Calculated properties

In2CO (P3m1), (11-20) surface, 3.7 Å film; r²SCAN; E_surf 0.89 J/m^2
TiMoSi4 (P2/c), (001) surface, 11.8 Å film; GGA-PBEsol; E_surf 2.04 J/m^2
galena (lead sulphide), (001) surface plane, 14.6 Å film; GGA-PBEsol; E_surf 0.28 J/m^2
CdZnS2 (R3m), (11-20) surface, 6.0 Å film; GGA-PBEsol (remark: doubtful: it includes the strain energy of another functional's geometry); E_surf 0.45 J/m^2
SnSiO4 (Pmn21), (100) surface, 7.4 Å film; PET-MAD-S 1.6 (machine-learned potential); E_surf 1.64 J/m^2
alpha-sodium disulfide(10-10), 17.7 Å film; PET-MAD-S 1.6 (machine-learned potential); E_surf 0.52 J/m^2
HfSnO4 (Cmmm), (010) surface, 13.6 Å film; MACE-MPA-0+D3(BJ) (machine-learned potential); E_surf 1.34 J/m^2
Cs2SnI6 (Fm-3m), (111) surface, 20.9 Å film; GGA-PBE; E_surf 0.04 J/m^2